First-principles data

DFT (r2SCAN) gives the (110) facet of La2PbO5 (Pnma, #62) an E_surf of 0.80 J m⁻².

r2SCAN+rVV10 gives the (11-22) facet of SnAl3KP4 (P3m1, #156) (remark: may be polar) an E_surf of 0.97 J m⁻².

r2SCAN+rVV10 predicts that the (11-2) surface of α-CF4 (C2/c) has an E_surf of 0.10 J m⁻².

DFT (r2SCAN) gives the (40-1) surface of Cu5S2Cl3 (Cm) an E_surf of 0.14 J m⁻².